Calculated properties

At the RPBE on rescaled rev-vdW-DF2 geometries level, migration of the C atom deeper into Ta at its (110) surface (C coverage 1.6 atoms/nm², from the most stable surface site to the most stable subsurface site up to 2.15 Å deep) shows an overall barrier (without zero-point energy) of 1.35 eV.

At the r²SCAN+rVV10 level, Pd adatom on suspended single-layer 1H-MoS2 with a single Re_Mo substitution (transition state for permeation through the layer) shows a distance from the sheet's mid-plane of 0.00 Å, a Bader charge of Pd of 0.06 e, a Hirshfeld moment of Pd of 0.11 μB, a net spin moment of 1 μB, a shortest Pd-S distance of 2.31 Å and a shortest Pd-Re distance of 2.47 Å.

At the r²SCAN level, a Zn atom (bonded to 4 O; 3.34 Å from the defect) at an O vacancy holding two H (charge 0; as two H on metals; the missing O was bonded to 1 In, 1 Ga and 2 Zn; nearest metals In at 1.9 Å, Zn at 2.4 Å, Zn at 2.4 Å, Ga at 2.7 Å and Zn at 3.4 Å) in a-In–Ga–Zn–O with cation ratio In:Ga:Zn = 1:1:2 (remark: such values missed their lab check; a learned potential made the glass; includes a lasting rearrangement of the glass) shows a quadrupole coupling C_Q of ⁶⁷Zn of -20.1 MHz and a field-gradient asymmetry η of 0.71.

According to r²SCAN+rVV10, HF adsorbed on the hydrogen-terminated Si0.5Ge0.5(100) surface with a (2×1) dimer reconstruction and a single H on each dimer atom (adsorbed without dissociation, 0.82/nm²) (remark: one random arrangement of the alloy) has a shortest nonbonded distance from adsorbate H to surface H of 1.76 Å and a largest change in F-H bond length on adsorption of 0.012 Å.

At the harmonic transition-state theory on optB88-vdW//rev-vdW-DF2 level, Al(CH3)3Cl(a) → Al(CH3)3(a) + Cl(a) on the W(110) facet (remark: the same calculation in rev-vdW-DF2 missed its lab check on barriers; a bond is so stretched that an adsorbate may be little more than its pieces; the barrier may be far too high, as the path may not begin at the reactant's lowest pose; further bonds break past the saddle) shows a log10 of the forward rate constant in s⁻¹ (200 °C) of 0.8, a log10 of the forward rate constant in s⁻¹ (300 °C) of 3.2 and a log10 of the forward rate constant in s⁻¹ (400 °C) of 4.8.

According to r²SCAN molecular dynamics, the recoil ejection of F from the surface of initially clean TiN(100) with 5.6 F atoms added per nm² (outermost F atom with 1 F-Ti bond to the surface, recoil along the outward surface normal, 0.71 nm² cell, 0 K) (remark: not checked against measurements) has an outward kinetic energy left to the F once it has escaped (estimated after a recoil of 8.742 eV) of 2.46 eV.

According to r²SCAN+rVV10, Zn/Si co-substituted wurtzite GaN with cation-site fractions of 16.7% Zn and 16.7% Si ((0001) film, 0% biaxial strain, one Ga32Zn8Si8N48 SQS) (remark: not checked against measurements) has a lattice constant a of 3.148 Å and a lattice constant c of 5.128 Å.

According to r²SCAN on HSE06 geometries, the (V_Si + H_i) complex in alpha-quartz SiO2 (P3_221, No. 154) (charge 0, spin 1/2, about C1 symmetry, nucleus: Si with 4 O at 1.60 to 1.62 Å, 3.6 Å from the atom with the most spin) has a net spin on the atom (in its Voronoi cell) of 0.000 electrons.

At the r²SCAN-D4//ωB97X-D3(BJ) level, the gas-phase dissociation HfPh(OMe)3 → Hf(OMe)3 + Ph (remark: not checked against measurements) shows a bond dissociation energy at 0 K of 3.57 eV.

According to r²SCAN+rVV10//rev-vdW-DF2, CH2CH* + O* → CH2C* + OH* on Ni(111) (remark: the same calculation in rev-vdW-DF2 missed its lab check) has an activation barrier from the separately adsorbed reactants of 1.08 eV.

At the HSE06 (partly with r²SCAN force constants) + T-matrix and Boltzmann transport level, a Ti_Zn center in wurtzite ZnO (+2 charge state, 1 × 10²⁰ defects per cm³, excluding phonon scattering by free carriers) (remark: the same calculation in r2SCAN missed its lab check on dopants that give free carriers; the defect's scattering is probably a little low) shows a mean phonon-defect scattering rate (1.5 THz) of 1.2 ns⁻¹, a mean phonon-defect scattering rate (2 THz) of 3.8 ns⁻¹, a mean phonon-defect scattering rate (3 THz) of 39 ns⁻¹ and a mean phonon-defect scattering rate (4 THz) of 59 ns⁻¹.

According to HSE, substitutional N at the O site in a-InGaZnO with In:Ga:Zn = 4:1:1 (O site originally coordinated by Ga (1.82 Å) and two In (2.11 and 2.17 Å)) (remark: a learned potential made the glass; not checked against measurements, and a related check on crystals missed; the RPA puts such levels lower in energy; one site in one model) has a transition level below conduction band (+1/-1) of 0.57 eV.

At the ωB97M-V//PBE0-D3(BJ) level, the gas-phase reaction ZrCl3Br → ZrCl3 + Br (remark: not checked against measurements) shows a bond dissociation enthalpy at 298 K of 395.3 kJ/mol, a Gibbs energy of reaction at 298 K and 1 bar of 356 kJ/mol, a Gibbs energy of reaction at 500 K and 1 bar of 328 kJ/mol and a Gibbs energy of reaction at 700 K and 1 bar of 301 kJ/mol.

According to r²SCAN, a Si dangling bond (backed by two Ge and one Si) with added SH near the interface of HfO2/SiO2 on Si0.75Ge0.25(001) strained to Si (0.6 Å into the Si0.75Ge0.25 from interface 4, the lower (001) face of Si0.75Ge0.25 against SiO2) (remark: one site in one model; this method missed its lab check) has a S-H bond length (charge state 0) of 1.344 Å, a harmonic S-H stretch wavenumber (charge state 0) of 2649 cm-1, an anharmonic S-H stretch wavenumber (charge state 0) of 2547 cm-1, a harmonic S-D stretch wavenumber (charge state 0) of 1902 cm-1 and an anharmonic S-D stretch wavenumber (charge state 0) of 1849 cm-1.

According to optB88-vdW//rev-vdW-DF2, BH2OH adsorbed on the Mo (111) facet (remark: the same calculation in rev-vdW-DF2 missed its lab check) has an adsorption energy (negative if bound) of -1.76 eV and a formation energy (against BH3(g), H2O(g) and H2(g)) of -3.21 eV.

According to HSE, an added F atom (bonded to 2 Zn at 1.95 to 2.02 Å and 1 In at 2.36 Å; 1.0 Å into the amorphous InGaZnO4 from the interface) at an O vacancy with added 2 F (charge 0; 1.5 Å into the amorphous InGaZnO4 from the interface) in a stack of a-SiO2-coated a-InGaZnO4 (model structure 2) (remark: one small model of the interface; includes a wider rearrangement of the stack) has an intrinsic-atomic-orbital (IAO) charge of F (ground state) of -0.70 e.